The (110) surface plane of CdCN₂ (I4̄2d) (6.9-Å-thick slab) was studied in DFT-PBEsol, where its electron affinity (EA) equals 3.51 eV.